Relaxed structures from a DFT study of these cases:
- tetrakis(dimethylamido)hafnium adsorbed on a full inhibitor layer of 1-octanethiol (bound by OctSH → C8H17S* + ½ H2; 6.1 per nm²) on bare W(110)
- the reaction [C8H17S]* + Hf(NMe2)4 → NMe2* + [C8H17S]Hf(NMe2)3 (Hf(NMe2)4 = tetrakis(dimethylamido)hafnium) at a full inhibitor layer of 1-octanethiol (bound by OctSH → C8H17S* + ½ H2; 6.1 per nm²) on bare W(110)
- the reaction Hf(NMe2)4 → C8H23HfN4* + H* (by C-H scission; Hf(NMe2)4 = tetrakis(dimethylamido)hafnium) at a full inhibitor layer of 1-octanethiol (bound by OctSH → C8H17S* + ½ H2; 6.1 per nm²) on bare W(110)
- the reaction Hf(NMe2)4 → Hf(NMe2)3* + NMe2* (Hf(NMe2)4 = tetrakis(dimethylamido)hafnium) at a full inhibitor layer of 1-octanethiol (bound by OctSH → C8H17S* + ½ H2; 6.1 per nm²) on bare W(110)
- tetrakis(dimethylamido)hafnium adsorbed on a full inhibitor layer of 1-octanethiol (bound by OctSH → C8H17S* + ½ H2; 6.1 per nm²), less one molecule per cell, on bare W(110)
- the reaction Hf(NMe2)4 → C8H23HfN4* + H* (by C-H scission; Hf(NMe2)4 = tetrakis(dimethylamido)hafnium) at a full inhibitor layer of 1-octanethiol (bound by OctSH → C8H17S* + ½ H2; 6.1 per nm²), less one molecule per cell, on bare W(110)
- the reaction [C8H17S]* + Hf(NMe2)4 → NMe2* + [C8H17S]Hf(NMe2)3 (Hf(NMe2)4 = tetrakis(dimethylamido)hafnium) at a full inhibitor layer of 1-octanethiol (bound by OctSH → C8H17S* + ½ H2; 6.1 per nm²), less one molecule per cell, on bare W(110)
- the reaction Hf(NMe2)4 → Hf(NMe2)3* + NMe2* (Hf(NMe2)4 = tetrakis(dimethylamido)hafnium) at a full inhibitor layer of 1-octanethiol (bound by OctSH → C8H17S* + ½ H2; 6.1 per nm²), less one molecule per cell, on bare W(110)

They can include metastable forms and reference structures, such as a clean host or a free molecule. Learned potentials proposed many of the starting structures, and made any amorphous part.

A slab (C72H160HfN4S8W84), relaxed in r2SCAN+rVV10 with the first 42 atoms held:
329
Lattice="12.9382 0 0 -5.9863 11.47 0 0 0 40" pbc="T T F"
W 3.862 0.273 6
W 11.586 0.819 6
W 6.373 1.365 6
W 1.159 1.912 6
W 8.883 2.458 6
W 3.669 3.004 6
W -1.545 3.55 6
W 6.179 4.096 6
W 0.965 4.643 6
W 8.69 5.189 6
W 3.476 5.735 6
W -1.738 6.281 6
W 5.986 6.827 6
W 0.772 7.374 6
W 8.497 7.92 6
W 3.283 8.466 6
W -1.931 9.012 6
W 5.793 9.558 6
W 0.579 10.104 6
W -4.635 10.651 6
W 3.09 11.197 6
W 0 0 8.235
W 7.724 0.546 8.235
W 2.51 1.092 8.235
W 10.235 1.639 8.235
W 5.021 2.185 8.235
W -0.193 2.731 8.235
W 7.531 3.277 8.235
W 2.317 3.823 8.235
W 10.042 4.37 8.235
W 4.828 4.916 8.235
W -0.386 5.462 8.235
W 7.338 6.008 8.235
W 2.124 6.554 8.235
W -3.09 7.101 8.235
W 4.635 7.647 8.235
W -0.579 8.193 8.235
W 7.145 8.739 8.235
W 1.931 9.285 8.235
W -3.283 9.832 8.235
W 4.441 10.378 8.235
W -0.772 10.924 8.235
W 3.865 0.27 10.465
W 11.584 0.82 10.472
W 6.384 1.37 10.485
W 1.154 1.92 10.453
W 8.89 2.476 10.471
W 3.679 3.006 10.456
W -1.539 3.55 10.464
W 6.18 4.093 10.489
W 0.969 4.648 10.472
W 8.692 5.175 10.492
W 3.478 5.745 10.463
W -1.742 6.29 10.473
W 5.996 6.827 10.463
W 0.783 7.377 10.469
W 8.492 7.919 10.472
W 3.284 8.47 10.471
W -1.929 9.003 10.487
W 5.788 9.571 10.463
W 0.569 10.104 10.455
W -4.622 10.652 10.46
W 3.077 11.201 10.48
W 7.71 0.535 12.609
W 5.016 2.16 12.63
W -0.192 2.726 12.632
W 2.331 3.832 12.634
W -0.361 5.452 12.645
W 7.33 6.036 12.64
W 2.135 6.565 12.639
W 4.628 7.662 12.646
W -3.297 9.845 12.631
W 4.438 10.388 12.646
W 0.007 0.016 12.653
W 2.511 1.105 12.656
W 10.251 1.639 12.654
W 10.062 4.371 12.671
W 4.827 4.932 12.669
W -3.075 7.112 12.711
W -0.56 8.18 12.669
W 7.154 8.763 12.659
W 1.93 9.31 12.672
W -0.763 10.947 12.666
W 7.53 3.29 12.79
S 11.341 0.328 14.487
S 5.615 3.546 14.517
S 0.741 4.145 14.473
S 3.025 8.023 14.477
S -2.566 11.317 14.509
S 7.735 7.449 14.616
S 8.81 4.211 14.727
S -1.86 7.985 14.695
H 9.723 2.165 15.715
H -0.984 5.946 15.729
H 0.649 2.118 15.781
H 3.81 2.671 15.842
H 1.422 6.821 15.838
H 5.633 7.175 15.807
H 5.227 9.791 15.825
H -4.529 11.07 15.845
H 3.05 6.099 15.918
H -3.526 9.599 15.932
H 7.989 2.362 16.015
C 4.884 2.752 16.037
C 8.954 2.88 16.013
H -0.814 3.111 16.005
C 0.28 3.128 15.981
C -1.709 6.707 16.026
C 6.668 6.903 16.036
C 2.485 7.035 15.98
C -3.515 10.689 16.004
H 3.764 10.795 15.997
C 4.858 10.806 16.002
H 5.31 1.745 16.074
H 6.752 5.814 16.063
H -2.696 6.238 16.082
H 1.967 3.78 17.145
C 0.874 3.733 17.238
H 4.733 4.547 17.213
H 6.52 11.4 17.226
H 3.07 0.796 17.331
H 11.133 1.013 17.309
C 9.233 3.549 17.346
C 5.208 3.56 17.278
H 6.289 3.745 17.317
H 0.534 4.77 17.334
C -1.357 7.41 17.328
H 8.298 7.403 17.326
C 7.208 7.538 17.304
H -0.3 7.707 17.32
C 2.76 7.802 17.258
H 3.805 8.132 17.268
H 7.043 8.624 17.278
H 2.15 8.713 17.275
H -1.822 10.892 17.302
C -2.884 11.171 17.291
C 5.425 11.424 17.265
H 10.283 3.866 17.389
H 8.646 4.477 17.407
H -1.926 8.346 17.388
H 0.898 1.934 18.435
H 9.446 1.744 18.524
H 7.834 2.426 18.534
H 3.69 2.689 18.539
H -0.601 2.838 18.527
C 0.491 2.953 18.494
H -1.125 5.628 18.541
H 3.111 6.065 18.482
H 1.446 6.606 18.484
C 2.482 6.965 18.504
H -3.521 9.5 18.498
H 5.247 9.664 18.499
C -3.567 10.595 18.529
H 3.835 10.701 18.528
C 4.933 10.716 18.525
H -4.636 10.847 18.511
H 5.226 1.849 18.585
C 8.899 2.693 18.559
C 4.775 2.851 18.557
H 6.796 5.86 18.577
H -2.732 6.317 18.565
C -1.667 6.582 18.569
C 6.619 6.943 18.576
H 5.528 7.068 18.586
H 11.125 0.949 19.827
C 0.957 3.623 19.782
C 5.153 3.608 19.824
H 2.046 3.754 19.762
H 6.234 3.801 19.821
H 8.712 4.402 19.846
H 0.539 4.636 19.828
H 4.675 4.596 19.819
H 8.312 7.451 19.799
C 7.219 7.55 19.838
C 2.729 7.725 19.801
H 3.758 8.106 19.81
H 2.083 8.612 19.833
H -1.872 10.884 19.824
C -2.949 11.102 19.826
C 5.433 11.361 19.812
H 6.53 11.362 19.82
H 2.955 0.725 19.861
C 9.216 3.425 19.854
H 10.291 3.651 19.886
C -1.336 7.321 19.86
H -0.263 7.551 19.885
H -1.849 8.291 19.86
H 7.019 8.63 19.859
H 0.996 1.852 21.012
H -0.534 2.704 21.03
C 0.554 2.858 21.037
H 3.131 5.985 21.001
H 1.463 6.505 21.044
C 2.494 6.879 21.045
H 3.816 10.66 21.049
H 9.303 1.684 21.116
H 5.259 1.874 21.095
H 7.742 2.477 21.104
H 3.698 2.663 21.096
C 8.822 2.671 21.112
C 4.777 2.862 21.098
H -1.234 5.562 21.099
H 6.938 5.832 21.097
H -2.799 6.342 21.096
C -1.72 6.547 21.113
C 6.702 6.904 21.115
H 5.605 6.965 21.138
H -3.485 9.418 21.06
H 5.226 9.623 21.065
C -3.579 10.511 21.08
H -4.658 10.713 21.077
C 4.915 10.676 21.07
C 0.95 3.556 22.331
H 2.034 3.727 22.343
C 2.763 7.62 22.347
H 2.909 0.675 22.386
H 11.072 0.917 22.366
C 9.199 3.424 22.378
C 5.149 3.603 22.375
H 10.281 3.617 22.375
H 6.227 3.809 22.378
H 8.723 4.414 22.37
H 0.494 4.554 22.358
H 4.66 4.586 22.382
C -1.362 7.266 22.406
H -0.281 7.459 22.429
C 7.267 7.521 22.387
H 8.364 7.474 22.359
H 3.8 7.977 22.356
H -1.841 8.254 22.42
H 2.138 8.523 22.392
H 7.017 8.59 22.421
H -1.89 10.86 22.371
C -2.971 11.053 22.368
C 5.386 11.331 22.361
H 6.483 11.34 22.389
H 0.994 1.784 23.548
H 3.098 5.844 23.508
H 9.295 1.697 23.637
H 5.271 1.86 23.629
H -0.543 2.617 23.559
H 3.701 2.625 23.623
C 0.541 2.783 23.579
C 4.776 2.839 23.639
H -1.309 5.492 23.614
H 7.052 5.779 23.624
H -2.849 6.316 23.631
H 1.462 6.449 23.595
C 2.511 6.768 23.583
H 5.667 6.842 23.648
H -3.479 9.375 23.611
H 5.162 9.596 23.609
C -3.592 10.465 23.628
H -4.673 10.648 23.615
H 3.755 10.633 23.576
C 4.851 10.648 23.614
H 7.746 2.503 23.667
C 8.827 2.688 23.654
C -1.766 6.488 23.651
C 6.764 6.837 23.651
H 1.451 10.784 24.839
H 10.982 0.887 24.949
C 9.244 3.434 24.912
C 0.925 3.482 24.877
C 5.13 3.582 24.921
H 10.322 3.623 24.91
H 2.004 3.654 24.93
C -1.375 7.183 24.947
C 2.849 7.483 24.882
C 7.279 7.476 24.932
H 3.911 7.745 24.918
H -1.911 10.851 24.942
C -2.99 11.026 24.908
C 5.308 11.31 24.907
H 2.839 0.637 24.976
H 6.205 3.77 24.984
H 8.746 4.407 24.976
H 0.436 4.457 24.959
H 4.626 4.552 24.966
H -0.291 7.318 25.007
H 8.372 7.444 24.977
H -1.831 8.175 25.017
H 2.284 8.415 24.984
H 6.98 8.527 24.995
H 6.399 11.295 24.997
H 8.338 0.712 25.446
C 7.488 0.061 25.647
H 6.57 0.669 25.578
H 0.637 2.891 25.75
H 9.006 2.87 25.816
H 4.84 3.014 25.808
H -1.688 6.61 25.823
H 2.629 6.862 25.754
H 6.895 6.965 25.818
H -3.431 10.568 25.796
H 4.895 10.804 25.784
H 0.499 9.188 26.451
N 1.641 10.904 26.942
H 11.177 2.792 27.05
H 3.91 8.586 27.146
C 0.548 9.985 27.207
H -0.429 10.496 27.2
H 5.653 8.872 27.282
H 11.606 1.142 27.523
C 11.103 2.051 27.86
H 9.051 3.766 27.927
C 4.713 8.805 27.85
N 9.724 1.776 28.209
H 0.666 9.51 28.185
H 4.809 7.95 28.536
Hf 2.929 11.38 28.452
N 4.431 10.029 28.561
H -1.271 2.454 28.716
C 9.055 2.97 28.687
H 8.013 2.76 28.945
H 6.444 10.498 29.044
H 6.285 0.911 29.216
C 5.463 10.361 29.524
H 9.542 3.382 29.584
H 5.227 11.298 30.045
C 6.536 0.5 30.201
N 1.846 11.326 30.175
H 5.575 9.579 30.289
H -0.251 11.264 30.47
H 6.498 1.329 30.924
H 3.14 10.215 31.394
C 2.175 10.722 31.446
H 1.423 9.976 31.744
H 8.214 -0.001 32.253
